Calculated properties

r²SCAN+rVV10 run on Na3YSc2Te6 (C2/m) finished: distance to the convex hull = 5 meV/atom, energy of cohesion = 4.06 eV atom⁻¹, ρ = 4.78 g/cc, energy of formation including the spin-orbit interaction = -1.452 eV atom⁻¹
DFT-r2SCAN run on La2Ti2O7 (Cmc21) finished: electron effective mass for density of states calculations = 2.2 m_0, N_c at room temperature = 8.2e+19 cm⁻³, CB1–CB2 separation = 0.03 eV, hole effective mass = 4.6 m_0, hole DOS effective mass = 8.9 m_0, N_v at room temperature = 6.7e+20 cm⁻³
DFT-r2SCAN run on Ag4SbSe (P4/mmm) finished: DOS at the Fermi level = 0.17 per eV per atom
DFT-r2SCAN run on SrLaScO4 (Cmc21) finished: electric field gradient (EFG) V_zz at strontium nuclei = 6.15 ×10²¹ V/m², strontium electric field gradient (EFG) asymmetry parameter = 0.95, absolute value of eQV_zz/h at the strontium nucleus = 45.4 MHz, maximum strontium nuclear quadrupole resonance (NQR) frequency = 6.97 MHz, electric field gradient (EFG) V_zz at lanthanum nuclei = -14.6 ×10²¹ V/m², lanthanum electric field gradient (EFG) asymmetry parameter = 0.36
DFT-r2SCAN run on Fe2GeNi8 (C2/m) finished: Fe 3d orbital occupancy per atom = 6.6, centroid of the occupied Fe 3d PDOS (E_F = 0) = -3.48 eV, Ni 3d orbital occupancy per atom = 8.8, centroid of the occupied Ni 3d PDOS (E_F = 0) = -2.28 eV, Ge 4s orbital occupancy per atom = 1.5, centroid of the occupied Ge 4s PDOS (E_F = 0) = -10.01 eV
r²SCAN+rVV10 run on BaBi2S6Sn (R3) finished: average Bader charge of Ba = 1.52 e, average Bader charge of Bi = 1.38 e, average Bader charge of Sn = 1.71 e, average Bader charge of S = -1.00 e
DFT-r2SCAN run on Fe3Zn (Cmmm) finished: energy width ΔE of the hyperbolic window = 0.15 eV, ⟨ε_2^inter⟩ (800–2500 nm) = 49
DFT-r2SCAN run on Cu6GaO8 (Fm-3m) finished: solar energy absorption of an opaque layer = 73 %, VLT (10 nm film) = 69 %, ⟨ε_2^inter⟩ (800–2500 nm) = 9.6
r²SCAN+U run on Br6Cl2CoLi6 (R-3m) finished: electric field gradient (EFG) V_zz at cobalt nuclei = 8.21 ×10²¹ V/m², cobalt electric field gradient (EFG) asymmetry parameter = 0.00, absolute value of eQV_zz/h at the cobalt nucleus = 83.3 MHz, maximum cobalt nuclear quadrupole resonance (NQR) frequency = 17.9 MHz, electric field gradient (EFG) V_zz at bromine nuclei = 6.83 ×10²¹ V/m², bromine electric field gradient (EFG) asymmetry parameter = 0.13
DFT-r2SCAN run on AlCuSr (P4/nmm) finished: first-neighbor distance r(Cu–Al) = 2.50 Å, first-neighbor distance r(Sr–Cu) = 3.25 Å
DFT-r2SCAN run on LaPtZn2Al (Imm2) finished: bare intraband plasma frequency ħω_p = 5.30 eV, minimum unscreened ħω_p over polarizations = 4.29 eV, lowest volume plasmon energy E_p = 13.39 eV, −Re(ε)/Im(ε) at a wavelength of 633 nm = 0.68, solar energy absorption of an opaque layer = 33 %, VLT (10 nm film) = 33 %
r²SCAN shifted to the HSE06 gap run on AuLaMgP2 (P3m1) finished: refractive index at 589 nm (E ⊥ c) = 4.58, refractive index at 589 nm for light polarized along c = 5.24
DFT-r2SCAN run on OSc3V (P4/mmm) finished: ε″ (interband, 3 eV) = 12, ε″ (interband, 5 eV) = 6.1
DFT-r2SCAN run on CuPdY (P-6m2) finished: absorption cross section per unit volume of a small sphere in water from 400 to 700 nm = 18 μm²/μm³, absorption cross section per unit volume of a small sphere in water from 700 to 1350 nm = 6.5 μm²/μm³
DFT-r2SCAN run on Ag3Zn (P4/mmm) finished: C11 = 149 GPa, C12 = 70.3 GPa, C13 = 99.1 GPa, C33 = 113 GPa, C44 = 50.9 GPa, C66 = 20.1 GPa
DFT-r2SCAN run on Ge2Hf (Fddd) finished: real dielectric function ε_1(633 nm) = 1.9, Im(ε) at 633 nm = 24